Simulation summary

Compound & System & Method & Remark & Result \\
\hline
amorphous WO3 surface bearing 4.1 OH groups per square nanometer, a model of the native oxide on W metal & reaction Mo(PhEt)2 → Mo(PhEt)* + PhEt (Mo(PhEt)2 = bis(ethylbenzene)molybdenum), 1.46 nm² supercell, gas pressure 10 Pa & transition-state theory on HSE06-D3(BJ)//r2SCAN+rVV10 & r2SCAN+rVV10 missed its lab check on sticking probabilities; a lower path may exist; an electron probably moves on adsorption; an upper limit; from a constrained structure, not a true saddle; its electronic state is in doubt; one patch of a glass that a learned potential made; the adsorbed molecule is an ion; with estimated vibrations & log10 of the net rate per site in s⁻¹ at 150 °C, for this reaction in the absence of competing ones 0.1; log10 of the net rate per site in s⁻¹ at 250 °C, for this reaction in the absence of competing ones 1.2; log10 of the net rate per site in s⁻¹ at 350 °C, for this reaction in the absence of competing ones 0.6; log10 of the net rate per site in s⁻¹ at 450 °C, for this reaction in the absence of competing ones 0.1 \\
hydroxylated monoclinic HfO2(-111), with 2.3 terminal OH and 2.3 bridging OH per nm² & MoO2Cl2 adsorbed on a full inhibitor layer of (dimethylamino)trimethylsilane (bound by SiMe3(NMe2) + H* → SiC3H9* + C2H7N; 3.1 per nm²), less one molecule per cell,, 1.31 nm² cell & ωB97M-V//r2SCAN+rVV10 & not checked against measurements; the reference layer relaxed to a lower form & adsorption energy for molecular (undissociated) adsorption, negative if favorable -2.09 eV \\